First-principles data

the reaction SiH2I2* → SiHI2* + H* on Si-terminated MnP-type RhSi(011) (axes b < a < c) precovered with 4.4 CH2CHCH2 per nm², 1.58 nm² cell
functional: RPBE//rev-vdW-DF2
remark: the barrier may be too low, as DFT didn't follow the whole path
apparent activation energy relative to the gas-phase reactant: 2.48 eV